{"compound": "Ca2CuAuO4", "space_group": "P4/mmm", "method": "GGA-PBEsol", "density of states within about 0.2 eV of the Fermi energy [states/eV per atom]": 0.684, "Hill shear modulus [GPa]": 19.37, "Hill Young's modulus EH [GPa]": 54.51, "C11 [GPa]": 210.8, "C12 [GPa]": 32.90, "C13 [GPa]": 61.03}